Computed values

A defect pair of a substitutional yttrium impurity at the hafnium site and an oxygen vacancy in ordered Hf0.5Zr0.5O2 [Pc, No. 7] (polar orthorhombic phase, Hf and Zr in alternate (001) planes, charge 0, spin 1/2, on the O site with 2 Hf and 1 Zr at a mean 2.11 Å, about C1 symmetry, nucleus: O with 2 Hf at 2.02 to 2.21 Å and 1 Zr at 2.15 Å, 4.05 Å from the atom with the most spin) was studied in PBEsol on HSE06 geometries, where its ¹⁷O A_iso equals -6.74 MHz, its uniaxial hyperfine constant b of the oxygen-17 nucleus (A∥ = a + 2b) equals -1.86 MHz, its ¹⁷O nuclear quadrupole coupling e²Qq/h equals 1.45 MHz and its net spin within the atom's Voronoi cell equals 0.036 electrons. the reaction Ir(MeCp)(cod)* → Ir(cyclo[CCH2CH2CHCHCH2CH2CH])(MeCp)* + H* on Ir(211) precovered with 7.7 NH per nm² (1.82 nm² cell, cod: 1,5-cyclooctadiene) was studied in optB88-vdW//rev-vdW-DF2 (remark: the same calculation in rev-vdW-DF2 missed its lab check on clean surfaces' barriers; any barrier to entering the layer is left out; DFT didn't follow the whole path), where its E_TS relative to the gas-phase reactant equals 0.10 eV. Within LAK on r2SCAN geometries, a Zn atom (bonded to 4 O; 3.18 Å from the defect) at an O vacancy (charge 0; the missing O was bonded to 2 In, 1 Ga and 1 Zn; nearest metals In at 2.3 Å, In at 2.4 Å, Zn at 2.5 Å, Ga at 3.0 Å and Zn at 3.2 Å) in amorphous multicomponent oxide with In, Ga and Zn cations in a mole ratio of 2:1:3 (remark: such values missed their lab check; a learned potential made the glass) is found to have a C_Q(⁶⁷Zn) of -17.0 MHz. Within harmonic transition-state theory on r2SCAN+rVV10//rev-vdW-DF2, *Al(CH3)3 decomposition to *Al(CH3)2 + *CH3 over the Al-terminated (110) facet of Al3Ta already covered by 8.6 Cl adatoms per nm² (surface cell area 1.4 nm²) (remark: the same calculation in rev-vdW-DF2 missed its lab check on clean surfaces' barriers; the surface itself rearranges; the layer rearranges into a lower form than its reference; the layer has a lower arrangement that the search missed; counts from the reactant's rearranged layer; the top may be too high, as its layer is in a higher form than the reactant's; may include a further rebuilding of the surface; only an estimate, as no saddle converged) is found to have a log10 of the forward rate constant in s⁻¹ at 200 °C of 3.4, a log10 of the forward rate constant in s⁻¹ at 300 °C of 4.8 and a log10 of the forward rate constant in s⁻¹ at 400 °C of 5.8. Within r2SCAN ΔSCF on r2SCAN+rVV10 geometries, a surface Ga atom (bonded to 3 N, and to O of the adsorbate; 1.6 Å below the adsorbate-free surface's top heavy atom) beside reacted MoO2Cl2 (turned into Cl2FMoO2 (with F from the slab, on F and Ga)) on GaN(10-10), with one F on each top Ga and one H on each top N (surface coverage 1.01 nm⁻²) (remark: its lab check passed, but had no case like this; its calibration, in a metal, may not carry over; other products may be lower) is found to have a Ga 2p3/2 core ionization energy (relative to the vacuum level of the surface with no adsorbate, calibrated using one experimental peak) of 1123.84 eV. Within DLPNO-CCSD(T)/CBS//B3LYP-D4 plus ωB97M-V/SMD solvation, Si(OSiH3)F2–OSiH3 + H3O⁺(aq) (Si–O acid hydrolysis, SiO2 cluster model) (without additional explicit water molecules, etchant 1 mol L⁻¹, associative route) (remark: this method missed its lab check; with so few waters the barrier may be far off) is found to have a Δ‡G at 25 °C (greatest increase from the reactants or any preceding local minimum) of 107.7 kJ/mol and a log10 of the reaction rate per bond in 1/s from the Eyring equation at 25 °C with 1 M etchant of -6.1. Within RPBE on r2SCAN+rVV10 geometries, single V atom on S-deficient freestanding monolayer 1T-TiS2, with a closest pair of S atoms removed from the top and bottom surfaces (remark: the same calculation in r2SCAN+rVV10 missed its lab check; the empty opening is metastable) is found to have an E_TS (through-sheet penetration, free atom = 0) of -2.83 eV and an energy difference between the penetration transition state and an adatom on the pristine sheet, positive if the transition state is higher of 1.58 eV. Within HSE06-D3(BJ)//r2SCAN+rVV10 with a ωB97M-V cluster correction, the etch step (*O)2Si(OH)2 + H2O(g) + H2O(g) → (*O)Si(OH)3 + *OH + H2O(g) (H2O breaking the Si-O back bond, with a second H2O as the proton's relay; once the site has reacted with 1 H2O) on amorphous SiO2 surface with 1.4 free OH/nm² (scission of the 1.61 Å bond at the Si with starting Si-O bonds of 1.61, 1.63, 1.63 and 1.64 Å, in-plane cell area 1.45 nm²) (remark: not checked against measurements; one patch of a glass that a learned potential made; one site of one small amorphous model; the surface is metastable, as it has a lower form) is found to have a total adsorption energy of the two co-adsorbed reactants (negative for exothermic adsorption) of -2.18 eV, a reaction energy from separated reactants to separated products of -0.42 eV and an energy of reaction from infinitely separated reactants to surface-bound products prior to desorption of -0.84 eV. Within HSE, a defect pair of a substitutional hafnium impurity at the aluminum site and a nitrogen vacancy in 2H-aluminum nitride (spin magnetic moments of 0 and 1 μB in charge states +2 and +1, respectively) (remark: the pair isn't bound at some charges) is found to have a trap level E_t − E_v (+2/+1) of 2.83 eV and a trap depth E_c − E_t (+2/+1) of 2.76 eV. an O vacancy with added N near the interface of orthorhombic HfO2(100) on amorphous SiO2 (depth into orthorhombic HfO2 from interface 1: 0.3 Å) was studied in r²SCAN (remark: one site in one model; not checked against measurements), where its passivation reaction energy (negative if exothermic) exchanging atoms with N2 molecules, Fermi level at mid-gap of orthorhombic HfO2 equals -0.45 eV and its passivation reaction energy (negative if exothermic) from NH3, releasing 3/2 H2 (Fermi level at mid-gap of orthorhombic HfO2) equals 0.54 eV. Within transition-state theory on r2SCAN+rVV10, the reaction O-H* + Si2Cl6 → O-Si(SiCl3)Cl2* + HCl (first ligand exchange; SiCl3 = trichlorosilyl) on hydroxylated wurtzite ZnO(10-10) with 3.0 terminal OH, 3.0 bridging OH and 3.0 H2O per nm² (1.34 nm² surface cell) (remark: this method missed its lab check on barriers; a barrierless path may exist; a lower path may exist) is found to have a log10 of the reaction rate per free site in s⁻¹ from the gas at 1 Torr and 200 °C of 2.9, a log10 of the reaction rate per free site in s⁻¹ from the gas at 1 Torr and 300 °C of 2.4 and a log10 of the reaction rate per free site in s⁻¹ from the gas at 1 Torr and 400 °C of 2.1. Within HSE06-D3(BJ)//r2SCAN+rVV10, the reaction CH3(g) + H* → CH4(g) (abstraction by a radical) at a surface In atom on H/InN(0001) (H coverage of 3/4 monolayer, surface supercell of 1.30 nm²) (remark: r2SCAN+rVV10 missed its lab check on barriers; its electronic state is in doubt; no saddle was found) is found to have an overall energy barrier including desorption (largest rise from any state to a later one) of 0.34 eV.